DFT results

CaCdAsBr (Pmm2)
functional: revTPSS
average electron effective mass: 0.24 mₑ

NaLiB$_{2}$H$_{8}$ (Amm2)
functional: PBEsol
average electron effective mass: 1.01 mₑ

cubic perovskite AlLaO$_{3}$, uniaxial [110] strain of +1%
functional: r2SCAN+D3(BJ)-ATM+SOC
average electron effective mass: 0.55 mₑ

NaYbSe$_{2}$ (R$\bar{3}$m)
functional: PBEsol
average electron effective mass: 0.46 mₑ